Calculated properties

harmonic transition-state theory on optB88-vdW//rev-vdW-DF2 run on elementary step TiH(NH)* → Ti(NH)* + H* at the N/Ti-terminated (100) surface of TiN (remark: the same calculation in rev-vdW-DF2 missed its lab check on barriers) finished: log10 of the forward rate constant in s⁻¹ (200 °C) = -2.2, log10 of the forward rate constant in s⁻¹ (300 °C) = 0.6, log10 of the forward rate constant in s⁻¹ (400 °C) = 2.5, log10 of the backward rate constant in s⁻¹ (300 °C, per site at unit coverages) = 10.1
RPBE//rev-vdW-DF2 run on the reaction Ru(Me-amd)2(CO)2* → Ru(CH3NC(CH2)NCH3)(Me-amd)(CO)2* + H* on Ru(10-11), Me-amd: N,N'-dimethylacetamidinate (remark: this method puts whole depositions too far uphill) finished: reaction energy (each species adsorbed separately) = -0.10 eV
rev-vdW-DF2//r2SCAN+rVV10 run on 2×1 dimer-reconstructed (100) face of Si0.5Ge0.5, with one H bonded to each dimer atom, once it has adsorbed 1.6 × 10¹⁴ O cm⁻², removal of one surface atom as SiO(g), 1.23 nm² cell (remark: not checked against measurements; a rebuilt layer, which a real surface needn't reach; an upper bound; one random arrangement of the alloy) finished: removal energy (at the easiest site found, with any ligands taken from the surface) = 3.83 eV
PBEsol with a finer k-mesh on r2SCAN+rVV10 geometries run on zero-bias MIM junction of FE Hf0.5Zr0.5O2(111) (Pca2_1) with Ru(0001) on both sides, 6 cation planes thick, ordered alloy, at -2% biaxial strain, hcp Ru strained to fit the film, abrupt single-domain model, polarization counted from cubic fluorite (remark: the same calculation in HSE06 missed its lab check) finished: electron barrier (interface that the polarization points away from) = 1.55 eV, electron barrier (interface that the polarization points toward) = 1.75 eV, hole barrier (interface that the polarization points away from) = 2.52 eV, hole barrier (interface that the polarization points toward) = 2.31 eV
rev-vdW-DF2 run on reaction Ti(CH3)Cl3(g) + 4 SiH2I2(g) → TiSi2(s) + 3/2 SiCl2(g) + 1/2 SiI2(g) + CH4(g) + 7 HI(g) (remark: this method missed its lab check, putting depositions too far uphill) finished: electronic reaction energy = 5.85 eV, reaction free energy with each gas at 1 bar (200 °C) = 2.65 eV, reaction free energy with each gas at 1 bar (300 °C) = 2.05 eV, reaction free energy with each gas at 1 bar (400 °C) = 1.45 eV
rev-vdW-DF2 run on one Nb atom on free-standing monolayer 1H-TaS2 with O in place of one S of the upper face, at the transition state for passing through finished: height above the sheet's mid-plane = -0.35 Å, Bader charge of Nb = 1.43 e, Hirshfeld moment of Nb = 0.00 μB, net spin moment = 0 μB, shortest Nb-O distance = 2.01 Å, shortest Nb-S distance = 2.31 Å
LAK ΔSCF on r2SCAN geometries run on amorphous phase of InGaZnO4 (3 K/ps quench), Ga atom (neighbours O at 1.81, 1.93, 1.97, 1.98 and 2.00 Å; nearest metal Zn at 3.09 Å; 3.71 Å from the defect) at interstitial H (charge +1; as a hydroxyl; nearest metals Zn at 2.4 Å, Zn at 2.5 Å, In at 2.7 Å, Ga at 2.7 Å and Zn at 2.8 Å) (remark: not checked against measurements; a learned potential made the glass; includes a lasting rearrangement of the glass; without the cell's charged background, about 0.2 eV higher per unit of positive charge) finished: core-level Ga 2p binding-energy shift (relative to its element's mean in the defect-free film) = -0.55 eV
ωB97M-V/SMD//B3LYP-D4 run on Si(OH)2O(SiH2O)2 ring + HF2⁻ reaction (aqueous, Si-O cleavage at Si(OH)2-O, strained SiO2 cluster model), 3 further explicit waters, etchant at 1 mol/L, associative path (remark: this method missed its lab check) finished: gas-phase electronic part of the Gibbs energy barrier at 25 °C = -94.5 kJ/mol, continuum solvation part of the Gibbs energy barrier at 25 °C = 65.0 kJ/mol, zero-point part of the Gibbs energy barrier at 25 °C = 11.8 kJ/mol, thermal enthalpy part of the Gibbs energy barrier at 25 °C = -1.0 kJ/mol, entropic (-TΔS) part of the Gibbs energy barrier at 25 °C = 57.1 kJ/mol
DFT-HSE06 run on Mg substituting for Mo in free-standing monolayer 2H-MoTe2 (remark: such values missed their lab check) finished: transition level above valence band (+1/0) = -0.04 eV, transition level below conduction band (+1/0) = 1.61 eV, transition level relative to the vacuum level (+1/0) = -5.26 eV, transition level above valence band (0/-1) = 0.64 eV, transition level below conduction band (0/-1) = 0.93 eV, transition level relative to the vacuum level (0/-1) = -4.58 eV
r2SCAN+rVV10 run on free-standing (010) slab of polar orthorhombic (Pca21) HfO2 with 8 cation layers, polar axis c, bare (remark: not checked against measurements) finished: effective coordination number in cation layer 1 (counted from the surface, mean of both faces) = 5.4, effective coordination number in cation layer 2 (counted from the surface, mean of both faces) = 6.8, effective coordination number in cation layer 3 (counted from the surface, mean of both faces) = 6.9, effective coordination number in cation layer 4 (counted from the surface, mean of both faces) = 6.8
RPBE//rev-vdW-DF2 run on the reaction RhCl(PF3)2* → Rh(PF3)2* + Cl* on Rh(111) (remark: it probably has a faster way to split; the top lies below the separated reactants or products) finished: activation barrier from the adsorbed reactant = -0.13 eV, energy of the transition state relative to the gas-phase reactant = -1.61 eV
DFT-r2SCAN run on iridium monosilicide (Pnma, #62), paired Ir and Si vacancies (remark: not checked against measurements; the perfect crystal would probably distort at 0 K; a lower path may exist; the crystal distorts easily, so it may depend on the cell) finished: migration volume (along b) = -4.2 Å³, Vineyard attempt frequency (along b) = 86 THz, magnitude of the saddle's imaginary frequency (along b) = 1.9 THz
r2SCAN+rVV10//rev-vdW-DF2 run on loss of one F atom from adsorbed SiHF2 to the surface, forming SiHF* and F*, on Si-terminated MoSi2(112) in the tetragonal phase (remark: the same calculation in rev-vdW-DF2 missed its lab check; the saddle is mainly another motion than the bond's breaking) finished: activation barrier from the adsorbed reactant = 0.38 eV
DFT-r2SCAN run on Σ5 (310)[001] symmetric tilt coincidence-site-lattice boundary in CsCl-type RuAl with Sn occupying the Al site, substituting for Al 3.2 Å from the boundary plane, one solute atom per 0.84 nm² (remark: not checked against measurements) finished: segregation energy from a substitutional site in bulk RuAl (negative if bound) = 0.14 eV
one-shot HSE06 on r2SCAN+rVV10 orbitals and geometries run on free-standing (111) slab of polar orthorhombic (Pca21) ZrO2 with 3 cation layers, polar axis c, with 4 H2O taken up on each face and 1 × (H⁺ taken off on the positive face and H⁺ added on the negative face) per 46 Å² cell (remark: this method missed its lab check; some molecules are loosely bound and turn easily; sensitive to the arrangement of H; the k-mesh can miss a band edge) finished: ionisation energy (from the bulk band edge, polarization's positive face) = 6.87 eV, ionisation energy (from the bulk band edge, polarization's negative face) = 6.27 eV
DFT-PBEsol run on bromellite (beryllia), N_O-V_O, in the lowest form on its migration path (remark: a rival form or path lies close; not checked against measurements) finished: relaxation volume (charge +1, Fermi level at the valence band top) = 6.7 Å³, relaxation volume (charge +1, Fermi level at the conduction band bottom) = 14.4 Å³